Relaxed structures from a DFT study of Mo on Mg's site in MgZnSe2 (P-4m2)

They can include metastable forms and reference structures, such as a clean host or a free molecule. Learned potentials proposed many of the starting structures, and made any amorphous part.

A periodic cell (Mg11MoSe24Zn12, charge +4), relaxed in r2SCAN+rVV10:
48
Lattice="-4.0806 -8.1612 -5.8158 4.0806 -8.1612 5.8158 -8.1612 4.0806 5.8158" pbc="T T T"
Zn -6.369 -6.155 -2.763
Se -2.09 -12.202 -1.513
Se -6.082 -8.191 -1.537
Se -2.05 -8.178 -1.5
Se -6.164 -4.096 -1.548
Se -2.109 -4.149 -1.539
Mg -4.145 -12.169 0.005
Mg -4.145 -4.149 0.008
Mo -0.013 -0.005 0.002
Mg -4.078 -8.177 0.054
Mg -8.097 -4.083 0.096
Se -0.028 -14.462 1.433
Se 0.015 -1.89 1.408
Se -8.11 -6.162 1.504
Se -4.068 -6.143 1.542
Se 0.017 -6.104 1.54
Se -4.119 -2.065 1.464
Se -8.141 -1.991 1.481
Se -4.076 -10.208 1.593
Se -0.019 -10.216 1.553
Zn -6.117 -9.902 2.798
Zn -6.074 -6.08 2.916
Zn -2.042 -6.112 2.891
Zn -6.125 -2.077 2.888
Zn -2.039 -10.183 2.958
Zn -9.953 -6.089 3.011
Zn -9.971 -2.106 3.003
Zn -2.288 -2.04 2.989
Se -2.021 -4.064 4.235
Se -6.105 -8.098 4.347
Se -1.95 -8.134 4.267
Se -6.138 -4.067 4.279
Se -6.108 -0.049 4.307
Se -6.311 -12.231 4.418
Se 2.226 -8.176 4.38
Mg -4.076 -4.067 5.736
Mg -8.19 -0.082 5.72
Mg -8.18 -8.097 5.757
Mg -3.998 -8.12 5.767
Mg -8.129 -4.083 5.836
Mg -4.053 -0.031 5.803
Mg -0.039 -8.136 5.897
Se -4.077 -6.077 7.317
Se -0.056 -6.059 7.341
Se -4.045 -2.075 7.342
Zn -6.107 -6.404 8.538
Zn -2.091 -6.375 8.611
Zn -6.082 -1.777 8.553

A periodic cell (Mg11MoSe24Zn12, charge +2, atomic moments summing to 1.7 μB), relaxed in r2SCAN+rVV10:
48
Lattice="-4.0806 -8.1612 -5.8158 4.0806 -8.1612 5.8158 -8.1612 4.0806 5.8158" pbc="T T T"
Zn -6.223 -6.151 -2.862
Se -6.148 -4.101 -1.551
Se -2.068 -12.205 -1.531
Se -6.108 -8.177 -1.533
Se -2.045 -8.17 -1.512
Se -2.078 -4.12 -1.545
Mg -4.112 -12.206 0.001
Mg -4.086 -8.176 0.03
Mg -8.137 -4.091 0.042
Mg -4.117 -4.118 -0.005
Mo -0.005 -0.003 0.004
Se -0.013 -14.364 1.469
Se -8.136 -6.142 1.515
Se -4.073 -6.133 1.53
Se 0.024 -6.112 1.543
Se -4.1 -2.057 1.49
Se -8.147 -2.029 1.502
Se -0.005 -1.967 1.459
Se -4.094 -10.212 1.57
Se 0.005 -10.209 1.558
Zn -2.046 -10.193 2.929
Zn -6.139 -10.086 2.884
Zn -10.1 -6.088 2.927
Zn -6.097 -6.106 2.913
Zn -2.039 -6.115 2.895
Zn -10.102 -2.084 2.932
Zn -6.119 -2.062 2.899
Zn -2.147 -2.028 2.924
Se -2.024 -4.062 4.249
Se -6.22 -12.24 4.344
Se 2.135 -8.155 4.335
Se -6.106 -8.134 4.314
Se -1.99 -8.147 4.279
Se -6.127 -4.078 4.284
Se -6.115 -0.023 4.289
Mg -4.037 -8.15 5.795
Mg -8.166 -8.113 5.772
Mg -8.143 -4.084 5.827
Mg -4.07 -4.07 5.77
Mg -8.174 -0.05 5.753
Mg -4.073 -0.013 5.806
Mg -0.019 -8.147 5.866
Se -4.075 -6.102 7.321
Se -0.037 -6.086 7.349
Se -4.064 -2.053 7.335
Zn -6.088 -6.224 8.664
Zn -2.078 -6.217 8.692
Zn -6.085 -1.931 8.666

A periodic cell (Mg11MoSe24Zn12), relaxed in r2SCAN+rVV10:
48
Lattice="-4.0806 -8.1612 -5.8158 4.0806 -8.1612 5.8158 -8.1612 4.0806 5.8158" pbc="T T T"
Zn -2.046 -10.195 -2.917
Zn -6.111 -6.126 -2.911
Zn -2.046 -6.123 -2.914
Se -2.046 -12.238 -1.539
Se -6.118 -8.165 -1.53
Se -2.036 -8.162 -1.529
Se -6.133 -4.084 -1.529
Se -2.052 -4.082 -1.538
Mg -4.079 -8.17 -0.002
Mo -12.24 -4.08 -0.001
Mg -8.174 -4.083 0.006
Mg -4.087 -4.086 -0.005
Se -0.004 -14.325 1.484
Se -4.083 -10.209 1.533
Se 0 -10.209 1.527
Se -8.161 -6.125 1.524
Se -4.078 -6.127 1.522
Se 0.006 -6.111 1.523
Se -8.162 -2.041 1.526
Se -4.081 -2.048 1.523
Se -0.004 -1.992 1.483
Zn -6.13 -10.2 2.909
Zn -2.041 -10.203 2.907
Zn -6.119 -6.123 2.905
Zn -2.037 -6.121 2.901
Zn -6.12 -2.043 2.904
Zn -2.038 -2.037 2.899
Se -6.173 -12.24 4.316
Se -6.114 -8.159 4.289
Se -2.023 -8.16 4.286
Se 2.089 -8.159 4.32
Se -6.12 -4.083 4.288
Se -2.033 -4.079 4.28
Se -6.121 0.001 4.281
Mg -8.163 -8.162 5.797
Mg -4.069 -8.166 5.811
Mg 0.012 -8.161 5.829
Mg -8.158 -4.081 5.817
Mg -4.075 -4.08 5.809
Mg 0.003 -4.083 5.814
Mg -8.166 0.006 5.794
Mg -4.082 0 5.808
Se -4.08 -6.124 7.333
Se 0 -6.117 7.346
Se -4.08 -2.04 7.334
Zn -6.115 -6.115 8.718
Zn -2.046 -6.115 8.719
Zn -6.115 -2.043 8.72

A periodic cell (Mg11MoSe24Zn12, atomic moments summing to 1.6 μB), relaxed in r2SCAN+rVV10:
48
Lattice="-4.0806 -8.1612 -5.8158 4.0806 -8.1612 5.8158 -8.1612 4.0806 5.8158" pbc="T T T"
Zn -6.115 -6.117 -2.87
Zn -2.005 -10.194 -2.85
Zn -1.997 -6.115 -2.838
Se -2.024 -12.272 -1.523
Se -6.123 -8.159 -1.502
Se -2.027 -8.162 -1.476
Se -6.17 -4.079 -1.489
Se -2.05 -4.043 -1.513
Mg -4.062 -12.255 0.002
Mg -4.084 -8.169 0.029
Mg -8.252 -4.079 0.017
Mg -4.103 -4.073 0.008
Se -0.022 -10.259 1.484
Se -4.079 -10.224 1.539
Se -8.166 -6.117 1.536
Se -4.08 -6.115 1.535
Se -0.005 -6.067 1.483
Se -8.166 -2.036 1.532
Se -4.062 -2.024 1.525
Se 0.045 -14.339 1.61
Se 0.052 -1.948 1.554
Zn -6.138 -10.225 2.897
Zn -2.027 -10.226 2.91
Zn -6.123 -6.124 2.913
Zn -2.023 -6.119 2.894
Zn -6.116 -2.034 2.895
Zn -2.025 -2.021 2.915
Se 2.023 -8.188 4.144
Se -6.23 -12.263 4.302
Se -6.118 -8.183 4.279
Se -2 -8.169 4.27
Se -6.122 -4.075 4.282
Se -2.013 -4.076 4.275
Se -6.135 0.014 4.273
Mg -8.147 -8.252 5.816
Mg -4.055 -8.188 5.777
Mg 0.053 -8.157 5.793
Mo 3.94 -8.126 5.808
Mg -8.14 -4.083 5.841
Mg -4.067 -4.08 5.783
Mg -4.102 0.022 5.805
Mg -8.164 0.095 5.805
Se -4.059 -6.139 7.284
Se 0.027 -6.132 7.341
Se -4.075 -2.035 7.303
Zn -6.115 -6.171 8.624
Zn -2.04 -6.12 8.692
Zn -6.12 -2.009 8.655

A periodic cell (Mg11MoSe24Zn12, charge -2, atomic moments summing to 3.3 μB), relaxed in r2SCAN+rVV10:
48
Lattice="-4.0806 -8.1612 -5.8158 4.0806 -8.1612 5.8158 -8.1612 4.0806 5.8158" pbc="T T T"
Zn -2.042 -10.219 -2.875
Zn -6.118 -6.122 -2.93
Zn -2.022 -6.102 -2.846
Se -2.037 -12.313 -1.563
Se -2.024 -8.171 -1.491
Se -6.108 -8.137 -1.479
Se -6.163 -4.074 -1.474
Se -2.074 -4.024 -1.519
Mg -4.042 -12.256 0.016
Mg -4.062 -8.157 0.034
Mg -0.002 -8.186 0.035
Mg -8.171 -8.12 -0.009
Mg -8.266 -4.068 -0.011
Mg -4.102 -4.058 0.035
Mg -0.036 -3.917 -0.019
Se -0.088 -10.336 1.381
Se -0.058 -6.043 1.403
Se -4.038 -10.206 1.548
Se -8.15 -6.099 1.545
Se -8.162 -2.045 1.544
Se 0.038 -14.297 1.644
Se -4.039 -6.117 1.568
Se -4.09 -2.035 1.575
Se 0.041 -1.972 1.569
Zn -6.094 -10.277 2.938
Zn -6.107 -6.132 2.926
Zn -6.129 -2.045 2.932
Zn -1.997 -1.986 2.879
Zn -1.984 -10.185 2.952
Zn -1.967 -6.154 2.962
Se 1.886 -8.217 3.832
Se -6.074 -8.194 4.29
Se -6.116 -4.098 4.335
Se -2.002 -4.067 4.296
Se -6.141 0.029 4.299
Se -6.306 -12.211 4.404
Se -1.844 -8.174 4.372
Mg -8.164 -8.377 5.757
Mg -3.972 -8.217 5.759
Mo 3.508 -8.067 5.775
Mg -4.04 -4.098 5.815
Mg 0.45 -8.128 5.933
Se -4.035 -6.182 7.266
Se -4.016 -2.018 7.28
Se -0.039 -6.085 7.4
Zn -6.159 -6.245 8.505
Zn -6.134 -2.006 8.554
Zn -2.076 -6.022 8.782

A periodic cell (Mg11MoSe24Zn12, charge -1, atomic moments summing to 3.9 μB), relaxed in r2SCAN+rVV10 with forces of up to 0.19 eV/Å left:
48
Lattice="-4.0806 -8.1612 -5.8158 4.0806 -8.1612 5.8158 -8.1612 4.0806 5.8158" pbc="T T T"
Zn -2.048 -10.22 -2.865
Zn -6.114 -6.095 -2.851
Zn -2.023 -6.088 -2.843
Se -2.03 -12.294 -1.536
Se -6.133 -8.161 -1.494
Se -2.022 -8.159 -1.505
Se -6.149 -4.048 -1.47
Se -2.049 -4.032 -1.496
Mg -4.056 -12.262 -0.003
Mg -4.071 -8.15 -0.006
Mg 0.005 -8.175 0.013
Mg -8.181 -8.14 0.002
Mg -8.236 -4.065 0.008
Mg -4.091 -4.064 0.02
Mg -0.005 -3.984 0.005
Se -0.029 -10.263 1.454
Se -4.045 -10.2 1.496
Se -8.177 -6.108 1.538
Se -4.08 -6.118 1.537
Se -0.035 -6.09 1.461
Se -8.172 -2.026 1.539
Se 0.007 -2.054 1.618
Se -4.075 -2.032 1.554
Se 0.015 -14.222 1.673
Zn -6.099 -10.211 2.866
Zn -2.016 -10.218 2.901
Zn -6.132 -6.114 2.906
Zn -2.02 -6.136 2.907
Zn -2.026 -2.055 2.943
Zn -6.13 -2.025 2.912
Se 1.949 -8.183 4.115
Se -6.074 -12.25 4.186
Se -6.108 -8.172 4.265
Se -2.001 -8.177 4.285
Se -6.122 -4.075 4.291
Se -2.037 -4.113 4.314
Se -6.131 0.019 4.282
Mg -8.153 -8.285 5.794
Mg -4.059 -8.179 5.781
Mg 0.085 -8.177 5.802
Mo 4.011 -8.095 5.779
Mg -4.082 -4.09 5.821
Se -4.077 -6.15 7.307
Se 0.051 -6.141 7.327
Se -4.08 -2.03 7.311
Zn -6.154 -6.153 8.649
Zn -2.013 -6.122 8.672
Zn -6.154 -2.047 8.656

A periodic cell (Mg11MoSe24Zn12, charge +1, atomic moments summing to 2.5 μB), relaxed in r2SCAN+rVV10:
48
Lattice="-4.0806 -8.1612 -5.8158 4.0806 -8.1612 5.8158 -8.1612 4.0806 5.8158" pbc="T T T"
Zn -6.17 -6.134 -2.839
Se -2.031 -12.26 -1.52
Se -6.128 -8.161 -1.489
Se -2.029 -8.162 -1.462
Se -6.177 -4.083 -1.505
Se -2.064 -4.066 -1.511
Mg -4.077 -12.236 -0.001
Mg -4.087 -8.166 0.04
Mg -8.243 -4.08 0.011
Mg -4.12 -4.089 0.012
Mg -0.01 -4.015 -0.01
Se -4.075 -10.22 1.547
Se -0.002 -10.248 1.514
Se -8.175 -6.114 1.53
Se -4.083 -6.119 1.542
Se 0.004 -6.076 1.507
Se -8.175 -2.034 1.516
Se -4.078 -2.029 1.514
Se 0.024 -14.366 1.608
Se 0.021 -1.938 1.583
Zn -2.027 -10.216 2.914
Zn -6.145 -10.149 2.85
Zn -6.126 -6.116 2.911
Zn -2.032 -6.119 2.896
Zn -6.128 -2.042 2.892
Zn -2.097 -2.016 2.95
Zn -10.134 -6.101 2.987
Zn -10.124 -2.056 2.993
Se -6.24 -12.255 4.236
Se 2.127 -8.175 4.186
Se -6.119 -8.172 4.284
Se -1.974 -8.165 4.269
Se -6.13 -4.073 4.276
Se -2.016 -4.074 4.269
Se -6.145 0.008 4.272
Mg -8.146 -8.222 5.814
Mg -4.042 -8.186 5.763
Mg 0.065 -8.162 5.8
Mo 4.045 -8.145 5.816
Mg -8.131 -4.082 5.846
Mg -4.074 -4.078 5.765
Mg -4.114 0.026 5.804
Se -4.073 -6.136 7.271
Se 0.019 -6.124 7.332
Se -4.078 -2.035 7.288
Zn -6.094 -6.203 8.633
Zn -2.058 -6.182 8.646
Zn -6.101 -1.978 8.639

A periodic cell (Mg11MoSe24Zn12, charge +3, atomic moments summing to 0.9 μB), relaxed in r2SCAN+rVV10:
48
Lattice="-4.0806 -8.1612 -5.8158 4.0806 -8.1612 5.8158 -8.1612 4.0806 5.8158" pbc="T T T"
Zn -6.296 -6.156 -2.82
Se -2.075 -12.202 -1.516
Se -6.096 -8.189 -1.537
Se -2.047 -8.178 -1.507
Se -6.17 -4.103 -1.549
Se -2.099 -4.139 -1.541
Mg -4.128 -12.186 0.004
Mg -4.083 -8.176 0.043
Mg -4.14 -4.133 0.001
Mo -0.01 -0.004 0
Mg -8.132 -4.088 0.067
Se -0.024 -14.442 1.476
Se -8.121 -6.151 1.508
Se -4.071 -6.137 1.536
Se 0.023 -6.101 1.542
Se -4.108 -2.059 1.474
Se -8.148 -2.012 1.491
Se 0.002 -1.905 1.453
Se -4.089 -10.208 1.583
Se -0.005 -10.219 1.56
Zn -2.047 -10.193 2.942
Zn -6.125 -10.011 2.866
Zn -6.086 -6.091 2.917
Zn -2.041 -6.109 2.89
Zn -6.123 -2.067 2.892
Zn -2.199 -2.036 2.939
Zn -10.033 -6.093 2.962
Zn -10.053 -2.099 2.959
Se -2.022 -4.06 4.241
Se -6.29 -12.234 4.345
Se 2.208 -8.164 4.326
Se -6.098 -8.113 4.335
Se -1.958 -8.141 4.268
Se -6.131 -4.069 4.282
Se -6.112 -0.033 4.295
Mg -8.183 -0.065 5.732
Mg -8.165 -8.107 5.765
Mg -4.006 -8.137 5.781
Mg -8.134 -4.084 5.833
Mg -4.072 -4.065 5.755
Mg -4.067 -0.02 5.804
Mg -0.02 -8.141 5.879
Se -4.074 -6.089 7.321
Se -0.049 -6.074 7.34
Se -4.05 -2.061 7.345
Zn -6.095 -6.306 8.616
Zn -6.083 -1.863 8.625
Zn -2.082 -6.273 8.666

A periodic cell (Mg11MoSe24Zn12, charge -1, atomic moments summing to 3.9 μB), relaxed in r2SCAN+rVV10 with forces of up to 0.25 eV/Å left:
48
Lattice="-4.0806 -8.1612 -5.8158 4.0806 -8.1612 5.8158 -8.1612 4.0806 5.8158" pbc="T T T"
Zn -6.095 -6.131 -2.941
Zn -2.083 -6.139 -2.946
Se -2.102 -4.079 -1.59
Se -2.016 -12.309 -1.531
Se -6.132 -8.166 -1.525
Se -2.032 -8.154 -1.514
Se -6.154 -4.096 -1.529
Mo -0.32 -0.307 -0.068
Mg -4.085 -8.195 -0.012
Mg -8.24 -4.107 -0.044
Mg -4.105 -4.108 -0.016
Se -0.04 -10.275 1.421
Se -0.065 -6.046 1.385
Se -0.011 -14.388 1.499
Se -4.066 -10.239 1.507
Se -4.074 -6.152 1.517
Se -8.16 -6.135 1.513
Se -8.178 -2.071 1.496
Se -4.079 -2.077 1.522
Se 0.05 -2.177 1.728
Zn -6.126 -10.271 2.882
Zn -2.013 -10.227 2.889
Zn -6.12 -6.157 2.888
Zn -2.009 -6.154 2.887
Zn -6.139 -2.071 2.879
Zn -2.05 -2.069 2.937
Zn -10.131 -6.145 2.992
Se 1.884 -8.127 3.963
Se -6.141 -0.02 4.248
Se -6.187 -12.285 4.254
Se -6.102 -8.21 4.254
Se -1.971 -8.193 4.274
Se -6.128 -4.112 4.27
Se -2.046 -4.137 4.302
Mg -8.217 0.16 5.725
Mg -8.139 -8.298 5.794
Mg -4.039 -8.213 5.753
Mg 0.152 -8.206 5.792
Mg -8.16 -4.087 5.811
Mg -4.091 -4.12 5.799
Mg 0.016 -4.123 5.796
Mg -4.105 0.002 5.778
Se -4.073 -6.182 7.279
Se 0.019 -6.16 7.313
Se -4.072 -2.046 7.27
Zn -6.177 -1.965 8.546
Zn -6.148 -6.164 8.609
Zn -2.033 -6.128 8.686

A periodic cell (Mg11MoSe24Zn12, charge -1, atomic moments summing to 3.9 μB), relaxed in r2SCAN+rVV10 with forces of up to 0.23 eV/Å left:
48
Lattice="-4.0806 -8.1612 -5.8158 4.0806 -8.1612 5.8158 -8.1612 4.0806 5.8158" pbc="T T T"
Zn -2.088 -10.196 -2.895
Zn -6.159 -6.094 -2.807
Zn -1.983 -6.087 -2.765
Se -2.071 -12.273 -1.557
Se -6.146 -8.169 -1.475
Se -2.032 -8.176 -1.47
Se -2.048 -4.018 -1.455
Se -6.183 -4.039 -1.437
Mo -0.203 -15.987 -0.02
Mg -4.072 -12.254 0.012
Mg -4.091 -8.158 0.022
Mg 0.004 -8.191 0.038
Mg -8.268 -4.062 0.034
Mg -4.111 -4.062 0.036
Mg -0.004 -3.97 0.046
Se -0.054 -10.303 1.438
Se -4.066 -10.207 1.528
Se -0.043 -6.089 1.472
Se -0.012 -1.935 1.541
Se -8.185 -6.112 1.551
Se -4.093 -6.118 1.553
Se -8.182 -2.025 1.564
Se -4.086 -2.024 1.561
Se 0.023 -14.148 1.811
Zn -6.123 -10.237 2.9
Zn -2.019 -10.222 2.912
Zn -6.141 -6.122 2.928
Zn -2.029 -6.141 2.919
Zn 2.003 -6.135 2.857
Zn -6.132 -2.029 2.924
Zn -2.016 -2.041 2.917
Se 1.909 -8.222 4.083
Se -6.152 -12.25 4.26
Se -6.12 -8.184 4.279
Se -2.002 -8.177 4.3
Se -6.129 -4.077 4.305
Se -2.036 -4.096 4.301
Se -6.144 0.015 4.302
Mg -8.19 -8.362 5.771
Mg -4.067 -8.188 5.791
Mg 0.091 -8.157 5.825
Mg -4.079 -4.089 5.818
Mg -4.111 0.014 5.835
Se -4.084 -6.151 7.305
Se -4.089 -2.041 7.324
Se 0.016 -6.123 7.361
Zn -6.18 -6.197 8.617
Zn -2.051 -6.108 8.715

A periodic cell (Mg11MoSe24Zn12, charge -1, atomic moments summing to 3.9 μB), relaxed in r2SCAN+rVV10 with forces of up to 0.24 eV/Å left:
48
Lattice="-4.0806 -8.1612 -5.8158 4.0806 -8.1612 5.8158 -8.1612 4.0806 5.8158" pbc="T T T"
Zn -2.045 -10.217 -2.88
Zn -6.109 -6.092 -2.847
Zn -1.987 -6.099 -2.824
Se -2.042 -12.298 -1.558
Se -6.116 -8.16 -1.493
Se -2.026 -8.172 -1.497
Se -6.157 -4.047 -1.461
Se -2.054 -4.03 -1.505
Mg -4.048 -12.252 0.008
Mg -4.071 -8.165 0.017
Mg -8.168 -8.142 -0.004
Mg -8.247 -4.073 0.007
Mg -4.092 -4.065 0.025
Mg -0.009 -3.976 -0.009
Se -0.05 -10.286 1.418
Se -0.047 -6.081 1.435
Se -4.054 -10.208 1.534
Se -8.162 -6.115 1.54
Se -4.068 -6.122 1.542
Se -8.154 -2.036 1.542
Se -4.054 -2.03 1.553
Se 0.019 -2.021 1.579
Se 0.043 -14.197 1.707
Zn -6.111 -10.243 2.909
Zn -2.003 -10.209 2.914
Zn -6.117 -6.13 2.911
Zn -2.01 -6.144 2.917
Zn -6.107 -2.034 2.906
Zn -1.998 -2.046 2.93
Se 1.896 -8.206 3.988
Se -6.189 -12.242 4.295
Se -6.091 -8.181 4.278
Se -1.95 -8.175 4.306
Se -6.111 -4.083 4.29
Se -2.017 -4.104 4.307
Se -6.125 0.012 4.285
Mg -8.162 -8.314 5.767
Mg -4.025 -8.192 5.778
Mg 0.18 -8.15 5.833
Mo 3.755 -8.008 5.805
Mg -8.15 -4.099 5.821
Mg -4.066 -4.093 5.811
Se -4.054 -6.157 7.292
Se -4.06 -2.033 7.301
Se 0.032 -6.111 7.365
Zn -6.16 -6.205 8.575
Zn -6.154 -2.029 8.604
Zn -2.031 -6.088 8.725

A periodic cell (Mg23MoSe48Zn24, charge +2, atomic moments summing to 1.7 μB), relaxed in r2SCAN+rVV10:
96
Lattice="0 8.1612 11.6317 8.1612 -12.2419 0 8.1612 12.2419 0" pbc="T T T"
Mg 8.156 -4.088 0.003
Mg 4.115 0.003 0.042
Mg 8.159 0.007 0.003
Mg 12.203 0.006 0.043
Mo 16.316 0 0.009
Mg 4.102 4.1 0.001
Mg 8.159 4.098 0.008
Mg 12.218 4.102 0
Se 8.16 -10.297 1.486
Se 8.161 -6.149 1.523
Se 4.101 -2.049 1.511
Se 8.161 -2.042 1.518
Se 12.222 -2.047 1.511
Se 4.101 2.051 1.518
Se 8.159 2.054 1.526
Se 12.221 2.054 1.518
Se 4.081 6.125 1.529
Se 12.24 6.124 1.532
Se 8.159 6.157 1.529
Se 8.159 10.293 1.476
Zn 6.119 -6.119 2.893
Zn 10.203 -6.119 2.891
Zn 6.146 -2.037 2.917
Zn 10.177 -2.037 2.917
Zn 6.144 2.047 2.929
Zn 10.175 2.049 2.928
Zn 6.116 6.12 2.901
Zn 10.203 6.123 2.9
Zn 6.009 10.218 2.946
Zn 10.311 10.222 2.942
Zn 2.152 2.015 2.954
Zn 14.168 2.018 2.956
Se 6.115 -4.087 4.279
Se 10.207 -4.087 4.279
Se 2.036 -0.007 4.307
Se 6.112 -0.003 4.29
Se 10.208 -0.001 4.29
Se 14.28 -0.007 4.306
Se 2.025 4.067 4.261
Se 6.112 4.097 4.291
Se 10.203 4.097 4.29
Se 14.293 4.068 4.264
Se 6.131 8.18 4.271
Se 10.184 8.185 4.266
Mg 8.16 -4.075 5.782
Mg 4.101 -0.001 5.842
Mg 8.16 0.024 5.798
Mg 12.217 -0.003 5.842
Mg 4.069 4.084 5.813
Mg 8.158 4.089 5.817
Mg 12.244 4.082 5.812
Mg 4.075 8.166 5.807
Mg 8.158 8.172 5.824
Mg 12.241 8.171 5.8
Mg 8.157 12.241 5.848
Mg 8.16 16.297 5.801
Se 8.162 -6.116 7.322
Se 8.164 -2.043 7.331
Se 4.074 2.048 7.342
Se 8.16 2.041 7.338
Se 12.243 2.047 7.342
Se 8.16 6.13 7.343
Se 8.159 14.291 7.346
Se 4.06 6.136 7.36
Se 12.254 6.141 7.353
Se 4.071 10.183 7.375
Se 8.162 10.202 7.356
Se 12.253 10.184 7.372
Zn 6.144 -1.923 8.678
Zn 10.183 -1.923 8.684
Zn 6.122 2.066 8.704
Zn 10.197 2.068 8.705
Zn 2.018 6.016 8.681
Zn 14.298 6.01 8.666
Zn 6.126 6.118 8.728
Zn 10.193 6.12 8.73
Zn 6.13 10.205 8.746
Zn 10.194 10.207 8.745
Zn 6.116 14.261 8.712
Zn 10.202 14.263 8.713
Se 6.107 0.022 10.116
Se 10.214 0.025 10.118
Se 2.049 4.066 10.116
Se 6.125 4.083 10.101
Se 10.19 4.084 10.102
Se 14.264 4.069 10.111
Se 6.101 8.159 10.109
Se 10.219 8.161 10.109
Se 6.127 12.246 10.108
Se 10.193 12.247 10.108
Se 1.932 8.163 10.163
Se 14.382 8.162 10.154
Mg 8.16 0.032 11.586
Mg 4.102 4.063 11.627
Mg 12.212 4.066 11.626
Mg 8.155 16.29 11.58

A periodic cell (Mg23MoSe48Zn24, atomic moments summing to 1.6 μB), relaxed in r2SCAN+rVV10:
96
Lattice="0 8.1612 11.6317 8.1612 -12.2419 0 8.1612 12.2419 0" pbc="T T T"
Mg 8.166 -8.221 0.002
Mg 4.075 -4.079 0.001
Mg 8.164 -4.103 0.006
Mg 4.006 0.002 0.025
Se 8.164 -6.161 1.515
Se 4.079 -2.043 1.528
Se 8.171 -2.045 1.51
Se 12.276 -2.032 1.514
Se 4.086 2.045 1.53
Se 12.276 2.028 1.51
Se 8.171 2.05 1.505
Se 4.085 6.123 1.512
Se 12.243 6.115 1.515
Se 8.162 6.169 1.5
Se 8.206 10.295 1.525
Se 8.238 -10.249 1.574
Zn 6.123 -6.125 2.891
Zn 10.207 -6.122 2.891
Zn 6.128 -2.034 2.888
Zn 10.219 -2.03 2.881
Zn 6.133 2.047 2.891
Zn 10.217 2.04 2.877
Zn 14.308 2.028 2.916
Zn 6.128 6.128 2.887
Zn 10.197 6.126 2.888
Zn 6.151 10.213 2.914
Zn 10.223 10.206 2.934
Zn 2.093 2.042 2.969
Se 6.119 -4.08 4.268
Se 10.212 -4.074 4.262
Se 2.051 -0.006 4.324
Se 6.125 0.007 4.275
Se 10.214 0.006 4.269
Se 14.281 -0.002 4.314
Se 2.064 4.103 4.309
Se 6.124 4.09 4.28
Se 10.191 4.078 4.261
Se 14.29 4.074 4.279
Se 6.132 8.162 4.28
Se 10.195 8.152 4.29
Mg 8.165 -4.081 5.781
Mg 4.098 0.014 5.825
Mg 8.171 0.017 5.791
Mg 12.23 -0.013 5.829
Mg 0.009 4.067 5.806
Mg 4.099 4.1 5.836
Mg 8.163 4.084 5.813
Mg 12.228 4.052 5.787
Mg 4.083 8.16 5.801
Mg 8.159 8.155 5.825
Mg 12.242 8.152 5.801
Mg 8.162 12.233 5.84
Se 8.164 -6.123 7.31
Se 8.165 -2.034 7.303
Se 8.164 2.041 7.343
Se 12.24 2.033 7.348
Se 12.206 6.093 7.302
Se 12.219 10.2 7.321
Se 4.093 2.049 7.357
Se 4.073 6.144 7.364
Se 8.147 6.117 7.355
Se 4.066 10.183 7.356
Se 8.147 10.189 7.361
Se 8.165 14.282 7.351
Zn 14.265 6.069 8.639
Zn 10.179 -2.058 8.724
Zn 6.116 -2.017 8.656
Zn 6.133 2.035 8.741
Zn 10.2 2.033 8.732
Zn 2.018 6.132 8.73
Zn 6.112 6.123 8.747
Zn 10.195 6.112 8.726
Zn 6.106 10.191 8.744
Zn 10.196 10.197 8.73
Zn 6.123 14.279 8.73
Zn 10.206 14.285 8.734
Se 14.244 8.135 9.976
Se 6.132 -0.025 10.101
Se 10.196 -0.014 10.104
Se 2.039 4.09 10.107
Se 6.122 4.075 10.118
Se 10.203 4.075 10.111
Se 14.286 4.09 10.095
Se 6.067 8.158 10.133
Se 10.197 8.154 10.106
Se 6.117 12.24 10.11
Se 10.208 12.24 10.107
Se 1.928 8.162 10.152
Mg 12.25 4.086 11.624
Mg 8.139 8.162 11.622
Mg 12.254 8.157 11.608
Mo 16.183 8.212 11.6
Mg 4.074 12.238 11.629
Mg 12.252 12.234 11.625
Mg 8.162 12.269 11.629
Mg 8.161 16.399 11.622
